First-principles data

crystal, space group, system, theory, remark, result
4H-SiC, -, "Sc_Si-Ti_Si, 4H polytype, charge 0, spin 1/2, on the quasi-cubic site of Si and the quasi-cubic site of Si, about C1 symmetry, nucleus: Si with 4 C at 1.87 to 1.88 Å, 1.87 Å from the atom with the most spin", HSE06 hybrid DFT, the isotropic part lacks core polarization, isotropic part of the ²⁹Si hyperfine tensor 29.3 MHz; anisotropic ²⁹Si hyperfine constant b (A∥ = a + 2b) 0.75 MHz
"Cu-substituted ZnTe (F-43m, Zn-site dopant fraction 6.25%, dopant concentration 1.1×10²¹ cm⁻³)", -, "neutral dopants in a periodic supercell, lattice constants fixed at the undoped r2SCAN+rVV10 values, without SOC", LAK on r2SCAN geometries, the same calculation in HSE06 missed its lab check, "calculated host band gap change from the same number of free holes alone (jellium countercharge, no dopant atoms) 0.005 eV; absorption-edge upshift ΔE (undoped host + jellium, same hole concentration p) 0.458 eV; hole optical effective mass (undoped host, same hole concentration, jellium background) 0.552 m0; unscreened free-carrier plasma energy of the dopant-free host under p-type jellium doping to the same carrier concentration 1.67 eV"
"monolayer SnS2 on monolayer GaS in parallel alignment, on sliding from AbbA BcA to AbbA CaB registry", -, "stacking sequence read from the bottom up, capital letters denote anions, lattice-matched by strain", rev-vdW-DF2, not checked against measurements; this method probably binds layers somewhat too strongly, interlayer binding energy (in AbbA BcA stacking) 16.24 meV/Å²; sliding energy barrier out of the AbbA BcA stacking 15.69 meV per unit cell; sliding barrier per area (out of AbbA BcA stacking) 1.371 meV/Å²; interlayer sliding barrier out of the AbbA CaB stacking 12.69 meV per unit cell
In-Ga-O in the amorphous phase (In:Ga at. ratio 1:5), -, "Ga atom (bonded to 4 O; 3.56 Å from the defect) at an O vacancy holding one H (charge -1; as H on metal; the missing O was bonded to 1 In and 2 Ga; nearest metals Ga at 1.8 Å, In at 2.1 Å, Ga at 2.1 Å, Ga at 3.4 Å and Ga at 3.6 Å)", r2SCAN meta-GGA, "such values missed their lab check; a learned potential made the glass; metals trap two of the electrons, and in HSE06 such forms are almost never as stable as charge +1", ⁷¹Ga NMR quadrupolar coupling parameter C_Q 18.7 MHz; quadrupolar asymmetry parameter ηQ 0.77
gallium vacancy near the interface of Al2O3 with the As-terminated (001) surface of In0.5Ga0.5As, -, "5.4 Å into the In0.5Ga0.5As from interface 2, the lower As-terminated (001) face of In0.5Ga0.5As against Al2O3, at a site bonded to 4 As, Fermi level at the VBM of In0.5Ga0.5As, against α-Ga", r2SCAN meta-GGA, one site in one model; the defect moves or rebonds away from this site; includes a wider rearrangement of the stack; not checked against measurements, defect formation energy in charge state 0 2.89 eV; defect formation energy in charge state -1 3.00 eV
alpha-Al2O3, -, "C_Al defect, μ_tot(q = 0) = 1 μB, μ_tot(q = -1) = 0 μB", HISS, it has rearranged away from the named sites; such values missed their lab check, PL band width W(0 K) for hole capture by the -1 state 0.98 eV
In-Zn-O in the amorphous phase (In:Zn at. ratio 2:1), -, "O atom (neighbours In at 2.04 Å (which has 4 O), In at 2.11 Å (6 O), In at 2.20 Å (5 O); 2.5 Å from the defect) at interstitial H (charge -1; as H on metal; nearest metals In at 1.8 Å, In at 1.8 Å, In at 3.2 Å, In at 3.5 Å and In at 3.6 Å)", r2SCAN meta-GGA, "not checked against measurements; a learned potential made the glass; usually not the lowest form at this charge; includes a lasting rearrangement of the glass; without the cell's charged background, about 0.2 eV higher per unit of positive charge; with the core hole its sign may differ", "initial-state O 1s core-level binding energy shift relative to the O average in the defect-free film -0.46 eV; O 1s BE shift (initial state only, same atom, defective minus pristine) -0.50 eV"
(101) surface of α-cristobalite SiO2 with a single-silanol density of 4.9 nm⁻², -, "surface O atom (bonded to Si, and to Si of the adsorbate; 0.1 Å below the adsorbate-free surface's top heavy atom; one of 2 alike) beside the adsorbed product of the step O-H* + O-SiCl3* → (O)2SiCl2* + HCl (earlier: SiCl4 binds at O-H and loses Cl as HCl), coverage = 0.61/nm2", r2SCAN+rVV10, the product may have lower forms, bond length d(O-Si) 1.64 Å; surface–adsorbate O–Si bond length 1.62 Å
Nd-substituted polar orthorhombic ZrO2 with Nd on 6.25% of cation sites and 1.56% of the O sites vacant to compensate it, -, "(111) film, 0% biaxial strain, Zr30Nd2O63 SQS cell, homogeneous polarization switching via Pbcm with O crossing the cation planes", r2SCAN+rVV10, this method missed its lab check; real films switch at far lower fields, "intrinsic switching field from the maximum slope of the energy path, forward 14.9 MV/cm; homogeneous-switching coercive field from the path's steepest slope, backward 13.9 MV/cm"
"HfO2:(Sc,P) in the polar Pca2₁ phase, on 3.12% and 3.12% of cation sites respectively", -, "zero stress, single Hf30ScPO64 SQS, homogeneous polarization switching via Pbcm, O ions crossing the cation planes", DFT-LDA, the same calculation in r2SCAN+rVV10 missed its lab check; real films switch at far lower fields, "intrinsic switching field from the maximum slope of the energy path, forward 31.9 MV/cm; homogeneous-switching coercive field from the path's steepest slope, backward 32.0 MV/cm"
monoclinic HfO2, P21/c, "S on O's site next to Zr on Hf's site, charge +1, spin 1/2, on the O site with 3 Hf at a mean 2.08 Å, about C1 symmetry, nucleus: O with 3 Hf at 2.16 to 2.27 Å and 1 Zr at 2.23 Å, 2.82 Å from the atom with the most spin", r2SCAN on HSE06 geometries, this charge is never the stable one; in a test radical the isotropic part was over 25% off the all-electron value, isotropic part of the ¹⁷O hyperfine tensor -19.8 MHz; anisotropic ¹⁷O hyperfine coupling constant b (A∥ = a + 2b) -8.34 MHz
bare W(100), -, "one impact of a neutral 25 eV He atom, incident along the normal, on a line that passes 1.86 Å from W at the top and 1.91 Å from W at the top, slab at 0 K, depths below the host's highest atom, negative above it", r2SCAN molecular dynamics, "one trajectory, not a mean", lattice kinetic energy of the slab at time 276.2 fs 6.77 eV
gaseous AlCl2(NHMe), -, name: dichloro(methylamido)aluminium, G0W0@ωB97X-D3(BJ)//ωB97X-D3(BJ), not checked against measurements, "electron binding energy of occupied level 2, numbered downward from the highest with degenerate levels taken together 11.9 eV; electron binding energy of occupied level 3, numbered downward from the highest with degenerate levels taken together 12.2 eV; electron binding energy of occupied level 4, numbered downward from the highest with degenerate levels taken together 12.4 eV; electron binding energy of occupied level 5, numbered downward from the highest with degenerate levels taken together 12.6 eV; electron binding energy of occupied level 6, numbered downward from the highest with degenerate levels taken together 13.1 eV; electron binding energy of occupied level 7, numbered downward from the highest with degenerate levels taken together 13.5 eV"
amorphous indium gallium zinc oxide (In:Ga:Zn = 1:1:2 in atomic ratio) with interstitial oxygen, -, "at a site where it rests at charge 0 as a peroxide ion, with O bonded to In at 2.17 Å, Zn at 2.25 Å, In at 2.31 Å, and O bonded to Zn at 1.95 Å, In at 2.12 Å, Fermi level at the conduction band minimum, against ½O2", DD-PBE0, "a learned potential made the glass; not checked against measurements, and a related check on crystals missed; a single hole may be bound too weakly; one site in one model", formation energy in charge state -1 -0.24 eV
amorphous form of InGaZnO4, -, "Zn atom (neighbours O at 1.94, 2.00 and 2.00 Å; H at 1.61 Å; nearest metal Ga at 2.81 Å; 1.61 Å from the defect) at an O vacancy with one H 2.2 Å away (charge -1; as H on metal; the missing O was bonded to 1 In, 1 Ga and 1 Zn; the metals nearest to the vacant site are In at 1.6 Å, Ga at 1.7 Å, Zn at 2.5 Å, Zn at 2.7 Å and Ga at 3.7 Å)", r2SCAN meta-GGA, "such values missed their lab check; a learned potential made the glass; metals trap two of the electrons, and in HSE06 such forms are almost never as stable as charge +1", ⁶⁷Zn quadrupole coupling constant (C_Q) 17.5 MHz; quadrupolar asymmetry parameter ηQ 0.69
NiSi2, "Fm-3m, cubic", "F interstitial migration, HF and H2 partial pressures of 1 bar each, dilute-solution approximation, compound formation neglected", r2SCAN + harmonic transition-state theory, not checked against measurements, log₁₀ of the permeability Φ (atoms m⁻¹ s⁻¹) at 100 °C -28.0; log₁₀ of the permeability Φ (atoms m⁻¹ s⁻¹) at 400 °C -7.4; log₁₀ of the permeability Φ (atoms m⁻¹ s⁻¹) at 800 °C 2.2
amorphous form of In2O3, -, "O atom (bonded to 4 In; to 3 In without the defect; 3.64 Å from the defect) at an O vacancy with one H 2.6 Å away (charge -1; as H on metal; the missing O was bonded to 4 In; the metals nearest to the vacant site are In at 1.8 Å, In at 2.1 Å, In at 2.3 Å, In at 3.0 Å and In at 3.9 Å)", r2SCAN meta-GGA, "not checked against measurements; a learned potential made the glass; it may ionize in a larger cell; metals trap two of the electrons, and in HSE06 such forms are almost never as stable as charge +1; without the cell's charged background, about 0.2 eV higher per unit of positive charge; with the core hole its sign may differ", "initial-state O 1s core-level binding energy shift relative to the O average in the defect-free film -0.25 eV; O 1s BE shift (initial state only, same atom, defective minus pristine) 0.16 eV"
amorphous Nb2O5 network, -, "one triplet O2 molecule, at one cell's bottleneck, in a ring of 8 Nb and 8 O atoms, centred 1.94 Å from the nearest atom of the undisturbed glass, closest contact O to O 2.37 Å", transition-state theory on r2SCAN+rVV10, not checked against measurements; a learned potential made the glass; bonds of the glass change; the search can miss sites where the gas takes an electron or reacts; a lower path may be missing; uncertain by an order of magnitude or more; a real film may be far more permeable, log10 of that cell's dilute-gas permeability in mol/(m s Pa) at 25 °C -47.0; log10 of that cell's dilute-gas permeability in mol/(m s Pa) at 200 °C -35.3; log10 of that cell's dilute-gas permeability in mol/(m s Pa) at 400 °C -29.3
the reaction Al(CH3)* → Al* + CH3* on Al-terminated Al3Ta(110) precovered with 9.3 C per nm², -, 1.4 nm² cell, RPBE//rev-vdW-DF2, "the layer has a lower arrangement that the search missed; the surface itself rearranges; counts from the reactant's rearranged layer; the top may be too high, as its layer is in a higher form than the reactant's; the search may have missed a lower arrangement of the layer; may include a further rebuilding of the surface; it binds differently on the clean surface", "ΔEa,app (covered − clean), with gas-phase reference states -1.04 eV"
metathesis reaction Al(CH3)2Cl + BBr3 → Al(CH3)BrCl + BBr2CH3 in the gas phase, -, -, r2SCAN-D4//ωB97X-D3(BJ), not checked against measurements, activation enthalpy at 298 K relative to the separated reactants on the singlet surface 7.7 kJ/mol
diamond-cubic Ge, Fd-3m, "C on Ge's site next to N on Ge's site, at the measured lattice, charge 0, C3v symmetry, atom: the defect's C, with 3 Ge as neighbours", r2SCAN meta-GGA, the cell may be too small, on-site IFC along the stiffest principal axis (rest of the lattice fixed) 16.0 eV/Å²; self-force constant along the middle principal axis with the rest of the lattice frozen 16.0 eV/Å²; smallest eigenvalue of the on-site force-constant matrix with all other atoms held fixed 4.13 eV/Å²
"a single Cr adatom on bare tetragonal W2N(001), of the β-Mo2N type", -, -, rev-vdW-DF2, "the same calculation in r2SCAN+rVV10 missed its lab check on metal adatoms; the adatom is metastable, as it's lower once it enters or rearranges the surface; the surface is metastable, as it has a lower form", adatom binding energy relative to the free atom (negative = bound) -2.965 eV
hydroxylated anatase TiO2(001) surface with a terminal OH density of 4.7 nm⁻², -, "reaction O-H* + AlMe2(OiPr) → O-AlMe(OiPr)* + CH4 (first ligand exchange), surface cell area 1.28 nm²", rev-vdW-DF2//r2SCAN+rVV10, r2SCAN+rVV10 missed its lab check on barriers; a barrierless path may exist, energy barrier measured from the adsorbed state 0.73 eV; saddle-point energy relative to the separated reactants -1.13 eV; reverse barrier from the adsorbed products 1.66 eV
bare rutile SnO2(110), -, "ordered monolayer of the alcohol C4H10O (R-OH → RO* + H*, R = butyl, H* on a surface anion)", optB88-vdW on rev-vdW-DF2 geometries, "not checked against measurements; sensitive to the slab's thickness; a small difference, which magnifies errors; at one density or more, protons moved, so the layer isn't quite the equation's product", "ΔE per added molecule (3.11 → 4.66 molecules/nm², ΔE < 0 favorable) -1.3 eV"